First-principles data

crystal  case  theory  remark  core-level Zn 2p binding-energy shift (relative to its element's mean in the defect-free film, mean over 6 sites where that is Zn) [eV]  core-level Zn 2p binding-energy shift (relative to its element's mean in the defect-free film, lowest of 6 sites where that is Zn) [eV]  core-level Zn 2p binding-energy shift (relative to its element's mean in the defect-free film, highest of 6 sites where that is Zn) [eV]
amorphous In-Ga-Zn-O (In:Ga:Zn = 1:4:1)  metal with a share of the trapped electrons at interstitial H (charge -1; with two electrons trapped on metals)  HSE06 ΔSCF on r2SCAN geometries  not checked against measurements; a learned potential made the glass; without the cell's charged background, about 0.2 eV higher per unit of positive charge; some sites may ionize in a larger cell; some sites include a lasting rearrangement of the glass; most sites are probably less stable than at charge +1  -0.33  -0.57  0.02